We ran DFT (r2SCAN) on Cd3BeTe4 [I-42m] and found that its formation enthalpy is -0.5 eV atom⁻¹.